Computed values

GGA-PBE run on CoLaO2 [R-3m] finished: volume = 18 Å³/atom
RPBE run on B2 AlNi [Pm-3m], reactions: hydrogen, pH: 0, face: (1 1 0) finished: limiting potential of hydrogen evolution = -0.01 V, free energy of adsorbed H = -0.01 eV